First-principles data

compound, space group, functional, remark, result
Ag5Pd6Te, "Immm, #71", r2SCAN meta-GGA, -, enthalpy of formation -0.14 eV atom⁻¹
YCaSi4, "Immm, #71", r2SCAN meta-GGA, -, average volume of calcium atoms by Bader partitioning 13.4 Å³; average volume of yttrium atoms by Bader partitioning 16.2 Å³; average volume of silicon atoms by Bader partitioning 22.3 Å³
Ga2PdCo, "P4/mmm, #123", r2SCAN meta-GGA, -, magnetic polarization J 0.22 T; spin polarisation P(EF) 7 %
PdNb2Zr2, "I4/mmm, #139", r2SCAN meta-GGA, "metallic, and in good metals electrons carry most of the heat", electronic thermal conductivity κe at 300 K estimated using the Wiedemann-Franz law 25 W/mK; bulk-to-shear modulus ratio 3.10; speed of longitudinal sound waves 5.00 km/s; transverse sound velocity 2.37 km/s; mean acoustic wave velocity 2.67 km/s; Debye temperature TD 297 K; minimum phonon thermal conductivity 0.76 W/mK
KAu4Sn6, Fddd, r2SCAN meta-GGA, -, stiffness coefficient c11 95.9 GPa; stiffness coefficient c12 46.8 GPa; stiffness coefficient c13 51.4 GPa; stiffness coefficient c22 100 GPa; stiffness coefficient c23 43.4 GPa; stiffness coefficient c33 92.5 GPa
YAgSi, Pnma, r2SCAN meta-GGA, -, Y 4d partial density of states at the Fermi level per eV per Y atom 0.24; Ag 4d partial density of states at the Fermi level per eV per Ag atom 0.021; Si 3p partial density of states at the Fermi level per eV per Si atom 0.052
BiSrBa2O6, "P-31c, #163", r2SCAN meta-GGA, -, average volume of barium atoms by Bader partitioning 26.1 Å³; average volume of strontium atoms by Bader partitioning 18.4 Å³; average volume of bismuth atoms by Bader partitioning 12.6 Å³; average volume of oxygen atoms by Bader partitioning 18.2 Å³
AuPtSc2Ge2, "P3m1, #156", r2SCAN meta-GGA, -, D(EF) with spin-orbit interaction 0.28 per eV per atom
BiIn2Pt8, "P4/mmm, #123", r2SCAN meta-GGA, -, stiffness coefficient c11 240 GPa; stiffness coefficient c12 161 GPa; stiffness coefficient c13 159 GPa; stiffness coefficient c33 246 GPa; stiffness coefficient c44 67.3 GPa; stiffness coefficient c66 85.7 GPa
Pd3NiTi2ZrAs4, "Pm, #6", r2SCAN meta-GGA, -, enthalpy of formation -0.79 eV atom⁻¹
CuNiMg4, "P4/mcc, #124", r2SCAN meta-GGA, -, enthalpy of formation -0.10 eV atom⁻¹
SnCuPt2, "Pmmn, #59", r2SCAN meta-GGA, -, "ε″ (interband, 0.5 eV) 34; ε″ (interband, 0.75 eV) 13; ε″ (interband, 1 eV) 9.7; ε″ (interband, 1.25 eV) 10; ε″ (interband, 1.5 eV) 9.5; ε″ (interband, 2 eV) 11"
SnPd8Sb2, "Cm, #8", r2SCAN meta-GGA, -, D(EF) with spin-orbit interaction 0.37 per eV per atom
Ac2SeF4, "R-3m, #166", r2SCAN meta-GGA, -, Ac–F nearest-neighbor distance 2.51 Å; Ac–Se nearest-neighbor distance 3.30 Å
MnPS, Pmn21, r2SCAN meta-GGA, -, K0 62 GPa
NiCaSi, "P21/c, #14", r2SCAN meta-GGA, -, Ca 3d partial density of states at the Fermi level per eV per Ca atom 0.19; Ni 3d partial density of states at the Fermi level per eV per Ni atom 0.26; Si 3p partial density of states at the Fermi level per eV per Si atom 0.29
AgCa, "Cmcm, #63", r2SCAN meta-GGA, -, real dielectric function ε1(633 nm) -11; Im(ε) at 633 nm 9.5
FeLi3H7, "Cm, #8", r2SCAN + SOC, -, spin splitting of the valence band 0.00 meV; spin splitting of the conduction band 0.00 meV; CB spin-splitting coefficient α 0.05 eV Å
silver nitrite, "C2, #5", r2SCAN+rVV10, -, stiffness coefficient c44 5.4 GPa; stiffness coefficient c55 7.6 GPa; stiffness coefficient c66 11.3 GPa; stiffness coefficient c15 6.5 GPa; stiffness coefficient c25 16.0 GPa; stiffness coefficient c35 -0.5 GPa
PtBa4, "Cmce, #64", r2SCAN+rVV10, -, enthalpy of formation -0.43 eV atom⁻¹
Al2PdTa, "P4/mmm, #123", r2SCAN meta-GGA, -, enthalpy of formation -0.60 eV atom⁻¹
K2PdVSe4, Fddd, r2SCAN+rVV10, -, ρλ figure of merit along the worst transport axis 86.8 ×10⁻¹⁶ Ω m²
AlRhYb, "Pnma, #62", r2SCAN meta-GGA, -, ρλ figure of merit along the worst transport axis 21.1 ×10⁻¹⁶ Ω m²
NbLiCs2Se4, "Fddd, #70", r2SCAN+rVV10, -, me*[100] 0.79 m0; c-axis electron effective mass 1.4 m0; electron effective mass along b 2.0 m0